Q: What does rev-vdW-DF2 give for an adlayer of Al(CH3) on Al/Cu-terminated θ-CuAl2(101) (1.41 nm² cell) (remark: not checked against measurements)?
A: The mean formation energy per adsorbate at 0.7 per nm², against Al(s), CH4(g) and H2(g) is 0.21 eV, the mean formation energy per adsorbate at 4.3 per nm², against Al(s), CH4(g) and H2(g) is 0.13 eV, the mean formation energy per adsorbate at 5.7 per nm², against Al(s), CH4(g) and H2(g) is 0.11 eV, the mean formation energy per adsorbate at 7.1 per nm², against Al(s), CH4(g) and H2(g) is 0.11 eV, the mean formation energy per adsorbate at 8.5 per nm², against Al(s), CH4(g) and H2(g) is 0.19 eV and the mean formation energy per adsorbate at 9.9 per nm², against Al(s), CH4(g) and H2(g) is 0.32 eV.

Task: estimate the optB88-vdW//rev-vdW-DF2 result for adsorbed SiH on the (100) surface of iridium (1.19 nm² cell).
Answer: average formation energy per adsorbate at a coverage of 0.8 nm⁻², relative to gas-phase SiH4 and H2 -2.81 eV, average formation energy per adsorbate at a coverage of 2.5 nm⁻², relative to gas-phase SiH4 and H2 -2.85 eV, average formation energy per adsorbate at a coverage of 5.0 nm⁻², relative to gas-phase SiH4 and H2 -2.88 eV, average formation energy per adsorbate at a coverage of 7.6 nm⁻², relative to gas-phase SiH4 and H2 -2.74 eV, average formation energy per adsorbate at a coverage of 8.4 nm⁻², relative to gas-phase SiH4 and H2 -2.60 eV and average formation energy per adsorbate at a coverage of 10.1 nm⁻², relative to gas-phase SiH4 and H2 -2.35 eV

Q: What does r2SCAN+rVV10//rev-vdW-DF2 give for an adlayer of atomic C on Rh(100) (1.16 nm² cell) (remark: the surface itself rearranges)?
A: The average formation energy per adsorbate at a coverage of 15.5 nm⁻², relative to gas-phase CH4 and H2 is 1.56 eV.